Simulation summary

Si-terminated fluorite NiSi2(111) / 7 atomic planes of N-terminated rock-salt TaN(111) / Si-terminated fluorite NiSi2(111) junction, listed from the bottom up, matched at 3:4:3 surface cells, strained by up to 3%, each crystal's close-packed rows turned from the last one's by 30° then 30°, the two leads aligned; r2SCAN meta-GGA (remark: an idealized interface); interlayer spacing (between the TaN and the upper NiSi2): 1.56 Å; shortest N-Si distance (between the TaN and the upper NiSi2): 1.79 Å; shortest N-Ni distance (between the TaN and the upper NiSi2): 2.60 Å; shortest Ta-Si distance (between the TaN and the upper NiSi2): 2.69 Å; shortest Ta-Ni distance (between the TaN and the upper NiSi2): 2.90 Å
fcc Ir(111) / 4 atomic planes of Mo2N (fcc metal with ordered N in half of its octahedral holes)(001) / fcc Ir(111) junction, listed from the bottom up, matched at 17:6:17 surface cells, strained by up to 2.1%, each crystal's close-packed rows turned from the last one's by 4° then 4°, the two leads aligned; r2SCAN meta-GGA (remark: an idealized interface; a layer is distorted or partly rebuilt; a lower structure may exist); interlayer spacing (between the lower Ir and the Mo2N): 2.38 Å; shortest Ir-N distance (between the lower Ir and the Mo2N): 2.83 Å; shortest Ir-Mo distance (between the lower Ir and the Mo2N): 2.46 Å
the fcc Ir(111) / B20 CoSi(001) junction, listed from the bottom up, matched at 15:5 surface cells, strained by up to 1%, each crystal's close-packed rows turned from the last one's by 3°; r2SCAN meta-GGA (remark: an idealized interface); interlayer spacing (between the lower Ir and the upper CoSi): 2.35 Å; shortest Ir-Si distance (between the lower Ir and the upper CoSi): 2.29 Å; shortest Ir-Co distance (between the lower Ir and the upper CoSi): 2.34 Å
junction between (0001)-oriented hcp Ru and (111)-oriented fcc Rh, listed from the bottom up, strained by up to 0.3%, close-packed rows parallel; r2SCAN meta-GGA (remark: an idealized interface); interlayer spacing (between the lower Ru and the upper Rh): 2.16 Å; shortest Ru-Rh distance (between the lower Ru and the upper Rh): 2.66 Å
CsCl-type IrAl(110) / C11b WSi2(110) junction, listed from the bottom up, matched at 11:8 surface cells, strained by up to 1.9%, each crystal's close-packed rows turned from the last one's by 13°; r2SCAN meta-GGA (remark: an idealized interface); interlayer spacing (between the lower IrAl and the upper WSi2): 2.34 Å; shortest Al-Si distance (between the lower IrAl and the upper WSi2): 2.55 Å; shortest Al-W distance (between the lower IrAl and the upper WSi2): 2.55 Å; shortest Ir-Si distance (between the lower IrAl and the upper WSi2): 2.42 Å; shortest Ir-W distance (between the lower IrAl and the upper WSi2): 2.48 Å
the CsCl-type RhAl(110) / 7 atomic planes of N-terminated rock-salt TaN(111) / CsCl-type RhAl(110) junction, listed from the bottom up, matched at 8:12:8 surface cells, strained by up to 2.9%, each crystal's close-packed rows turned from the last one's by 7° then 7°; r2SCAN meta-GGA (remark: an idealized interface; a layer is distorted or partly rebuilt); interlayer spacing (between the lower RhAl and the TaN): 1.94 Å; shortest Al-N distance (between the lower RhAl and the TaN): 1.94 Å; shortest Al-Ta distance (between the lower RhAl and the TaN): 3.07 Å; shortest Rh-N distance (between the lower RhAl and the TaN): 2.17 Å; shortest Rh-Ta distance (between the lower RhAl and the TaN): 2.76 Å
the L12 Al3Sc(111) / 1 atomic plane of rock-salt TiN(001) / L12 Al3Sc(111) junction, listed from the bottom up, matched at 3:10:3 surface cells, strained by up to 2.3%, close-packed rows parallel, the two leads aligned; r2SCAN meta-GGA (remark: an idealized interface); interlayer spacing (between the lower Al3Sc and the TiN): 2.58 Å; shortest Al-N distance (between the lower Al3Sc and the TiN): 2.01 Å; shortest Al-Ti distance (between the lower Al3Sc and the TiN): 2.71 Å; shortest Sc-N distance (between the lower Al3Sc and the TiN): 2.20 Å; shortest Sc-Ti distance (between the lower Al3Sc and the TiN): 3.12 Å
the Ta-terminated rock-salt TaN(111) / CsCl-type RuAl(110) junction, listed from the bottom up, matched at 12:8 surface cells, strained by up to 2.2%, each crystal's close-packed rows turned from the last one's by 8°; r2SCAN meta-GGA (remark: an idealized interface); interlayer spacing (between the lower TaN and the upper RuAl): 2.27 Å; shortest N-Al distance (between the lower TaN and the upper RuAl): 3.57 Å; shortest N-Ru distance (between the lower TaN and the upper RuAl): 3.53 Å; shortest Ta-Al distance (between the lower TaN and the upper RuAl): 2.76 Å; shortest Ta-Ru distance (between the lower TaN and the upper RuAl): 2.49 Å